Computed values

formula & symmetry & system & method & remark & result \\
\hline
Nb–Ba pair (neutral atoms, isolated) & - & zero of energy at infinitely separated atoms, lowest electronic state obtained & scalar-relativistic ωB97M-V & not checked against measurements & interaction energy (1.4 Å apart) 54.36 eV; interaction energy (1.5 Å apart) 35.61 eV; interaction energy (1.6 Å apart) 23.10 eV; interaction energy (1.8 Å apart) 9.059 eV; interaction energy (2 Å apart) 2.810 eV; interaction energy (2.2 Å apart) 0.488 eV \\
MoSi2 & I4/mmm & Rh on Mo's site & DFT (r2SCAN) & - & relaxation volume (225-site supercell) -0.7 Å³; distance from the defect atom to the nearest Si atom 2.63 Å; Bader charge of the Rh defect atom -0.77 e \\
baddeleyite-type hafnia & - & iridium at an interstitial site, spin-polarized, total moment 1 μB at charge state +2 and 0 μB at charge state +1 & HISS & such values missed their lab check & vertical emission energy if radiative (electron capture at charge +2) 2.52 eV; vertical photoionization energy (electron release from charge +1) 4.53 eV \\
HfZrO4 & Pc & Al on Zr's site next to C on O's site, polar orthorhombic phase, Hf and Zr in alternate (001) planes, charge +3, on the O site with 2 Zr at 2.04 to 2.16 Å and 1 Hf at 2.13 Å, atom: C with 2 O at 1.29 to 1.31 Å and 1 Al at 1.96 Å, part of the defect & r2SCAN ΔSCF & such values missed their lab check & initial-state part of the C 1s shift (relative to C on O's site at charge -2) 7.34 eV \\
amorphous indium gallium zinc oxide with an atomic ratio of In:Ga:Zn = 5:1:6 & - & In atom (neighbours O at 2.08, 2.11, 2.12, 2.13 and 2.19 Å; nearest metal Ga at 3.07 Å; 4.79 Å from the defect) at an O vacancy (charge +1; the missing O was bonded to 2 In and 1 Ga; nearest metals Ga at 1.6 Å, In at 2.0 Å, Zn at 3.2 Å, Zn at 3.3 Å and In at 3.3 Å) & LAK on r2SCAN geometries & not checked against measurements; a learned potential made the glass; the isotropic part lacks core polarization; this form is never the stable one in HSE06 & isotropic ¹¹⁵In hyperfine coupling 23.6 MHz; principal ¹¹⁵In hyperfine value (smallest in size) 21.0 MHz; principal ¹¹⁵In hyperfine value (middle in size) 21.5 MHz; principal ¹¹⁵In hyperfine value (largest in size) 28.3 MHz \\
amorphous InGaZnO$_4$ & - & O atom (neighbours Ga at 1.85 Å (which has 4 O), Ga at 1.94 Å (4 O), Zn at 1.96 Å (4 O)), pristine, quenched model 5, 1 eV broadening, energies calibrated against the measured ZnO peak & r2SCAN with a full core hole & such values missed their lab check; a learned potential made the glass & onset of the O K-edge absorption (where the cross-section reaches 0.25 Mb) 532.24 eV; centroid of the O K-edge absorption (over 528 to 548 eV) 538.80 eV; peak energy of the O K-edge absorption (1st of 3 peaks) 535.2 eV; peak energy of the O K-edge absorption (2nd of 3 peaks) 538.1 eV; peak energy of the O K-edge absorption (3rd of 3 peaks) 545.8 eV \\
β-gallium(III) oxide & - & complex of an oxygen-site vacancy and hydrogen at an interstitial site, 3-fold Ga-coordinated O site, mean distance 1.91 Å, total magnetic moment 0 μB for q = +3 and 1 μB for q = +2, metastable configuration for q = +3 & hybrid DFT (HSE06) & it has rearranged away from the named sites; one charge is never the lowest (negative U); the pair isn't bound at some charges & transition level above valence band (+3/+2) 2.29 eV; transition level below conduction band (+3/+2) 1.92 eV \\
N replacing O in amorphous SiO$_2$ between platinum (111) electrodes & - & interface 1, 1.3 Å from the electrode's outermost plane, site bonded to 2 Pt and 1 Si, 9.9×10¹³ /cm² & DFT (r2SCAN) & one site in one model & number of Bader electrons that the electrode gains from the defect 0.00; length of the N atom's shortest bond, to Si 1.78 Å; Bader charge of the N atom -1.27 e \\
the aqueous equilibrium [TaCl2(OH)3(H2O)] ⇌ [TaCl2(OH)4]⁻ + H⁺ & - & - & r2SCAN-D4/SMD//B3LYP-D4 with no outer waters and a literature proton hydration energy & the same calculation in ωB97M-V/SMD missed its lab check; the method's mean absolute error on like measurements is 4.0 log units & pKa at 25 °C 0.3 \\
reaction Ni(dmap)2* → Ni(CH3N(CH3)CHCH(CH3)O)(dmap)* + H* on Ni/Si-terminated NiSi(111) & - & dmap: 1-dimethylamino-2-propoxide & harmonic transition-state theory on r2SCAN+rVV10//rev-vdW-DF2 & the same calculation in rev-vdW-DF2 missed its lab check on barriers; the surface itself rearranges; DFT didn't follow the whole path & log10 of the forward rate constant in s⁻¹ (200 °C) -10.7; log10 of the forward rate constant in s⁻¹ (300 °C) -6.6; log10 of the forward rate constant in s⁻¹ (400 °C) -3.7; log10 of the backward rate constant in s⁻¹ (300 °C, per site at unit coverages) -23.1; log10 of the reaction probability per collision from the gas (300 °C) 0.0 \\
4H-SiC & P63mc & N on C's site next to a vacancy of Si, in its lowest form at each charge & DD-r2SCAN & not checked against measurements & lowest principal value of the elastic dipole (positive if it expands the crystal) (charge 0) -3.5 eV; middle principal value of the elastic dipole (positive if it expands the crystal) (charge 0) -1.0 eV; highest principal value of the elastic dipole (positive if it expands the crystal) (charge 0) 7.0 eV \\
a-InZnO (In:Zn = 1:5) & - & O atom (bonded to 1 In and 3 Zn; 2.97 Å from the defect) at interstitial H (charge +1; as a hydroxyl; nearest metals Zn at 2.3 Å, Zn at 2.4 Å, Zn at 2.4 Å, Zn at 2.5 Å and Zn at 2.9 Å) & DFT (r2SCAN) & not checked against measurements; a learned potential made the glass; includes a lasting rearrangement of the glass; without the cell's charged background, about 0.2 eV higher per unit of positive charge; with the core hole its sign may differ & initial-state O 1s binding-energy shift (relative to its element's mean in the defect-free film) 0.53 eV; initial-state O 1s binding-energy shift (relative to the same atom without the defect) -0.11 eV \\
α-quartz silicon dioxide & - & oxygen–silicon divacancy, charge +1, spin 1/2, about C1 symmetry, nucleus: O with 1 O at 1.32 Å and 1 Si at 1.90 Å, part of the defect and with the most spin & DD-PBE0 on HSE06 geometries & this charge is never the stable one & isotropic ¹⁷O hyperfine coupling a -73.2 MHz; axial ¹⁷O hyperfine coupling b (A∥ = a + 2b) -93.5 MHz; quadrupole coupling eQVzz/h of ¹⁷O -13.8 MHz; net spin on the atom (in its Voronoi cell) 0.516 electrons \\
amorphous indium gallium zinc oxide with an atomic ratio of In:Ga:Zn = 1:2:1 & - & O atom (bonded to 1 In and 2 Zn; 2.71 Å from the defect) at an O vacancy holding two H (charge +2; as one H on metal and a hydroxyl; the missing O was bonded to 1 Ga and 3 Zn; nearest metals Zn at 1.8 Å, Zn at 1.9 Å, Zn at 2.1 Å, Ga at 2.4 Å and In at 3.4 Å) & HSE06 on r2SCAN geometries & such values missed their lab check; a learned potential made the glass & quadrupole coupling C_Q of ¹⁷O 4.31 MHz \\
the first transition state in the aqueous cleavage of the Ga-P bond of Ga(OH)2(H2O)-PH2 (a cluster model of GaP) by water & - & 4 further explicit waters, in pure water, hydrolysis; at this point: 2 H transfers & ωB97M-V/SMD//B3LYP-D4 & - & Ga-P Wiberg bond order (bond to the leaving group) 0.75; intrinsic atomic orbital charge on the central Ga 1.17 e; intrinsic atomic orbital charge on the leaving P 0.01 e \\
wurtzite aluminum nitride & - & hydrogen-on-nitrogen substitution, +2 charge state, 1 × 10²⁰ defects per cm³, at 300 K within the relaxation time approximation, excluding scattering by free carriers & HSE06 (partly with r2SCAN force constants) + T-matrix and Boltzmann transport & the same calculation in r2SCAN missed its lab check on dopants that give free carriers; the defect's scattering is probably a little low & phonon frequency (below which 50% of the heat is carried) 3.1 THz; phonon mean free path (below which 50% of the heat is carried) 740 nm \\